{"compound": "double perovskite MoZnSr2O6", "space_group": "I4/m", "system": "Sr monovacancy (VSr), in the growth that favours it most", "method": "r2SCAN with HSE06 band edges", "remark": "further charges may be stable", "formation energy with Fermi level in mid gap [eV]": 2.68}
{"compound": "zinc bromide (ZnBr2)", "space_group": "I41/acd", "system": "Zn monovacancy (VZn), in the growth that favours it most", "method": "r2SCAN+rVV10 with HSE06 band edges", "formation energy with Fermi level in mid gap [eV]": 2.52}
{"compound": "CaMgGe2O6", "space_group": "C2/c", "system": "Mg vacancy, in the growth that favours it most", "method": "r2SCAN with HSE06 band edges", "remark": "further charges may be stable", "formation energy with Fermi level in mid gap [eV]": 3.49}
{"compound": "ZnSr2P2", "space_group": "Ibam", "system": "La substituting for Sr (LaSr), in the growth that favours it most", "method": "r2SCAN+rVV10 with HSE06 band edges", "formation energy with Fermi level in mid gap [eV]": 0.38}
{"compound": "ZnP2S6", "space_group": "C2/c", "system": "As substituting for S (AsS), site 8f at 0.15 0.44 0.58, in the growth that favours it most", "method": "r2SCAN with HSE06 band edges", "formation energy with Fermi level in mid gap [eV]": 1.84}
{"compound": "aluminum tantalate (AlTaO4)", "space_group": "C2/m", "system": "Al on the Ta site (AlTa), in the growth that favours it most", "method": "r2SCAN with HSE06 band edges", "formation energy with Fermi level in mid gap [eV]": 1.95}
{"compound": "BiSr4I5", "space_group": "C2/m", "system": "Bi monovacancy (VBi), in the growth that favours it most", "method": "r2SCAN+rVV10 with HSE06 band edges", "remark": "further charges may be stable", "formation energy with Fermi level in mid gap [eV]": 0.18}
{"compound": "monoclinic zirconia", "system": "interstitial Ru (Ru_i), in the growth that favours it most", "method": "r2SCAN with HSE06 band edges", "remark": "further charges may be stable", "formation energy with Fermi level in mid gap [eV]": 3.65}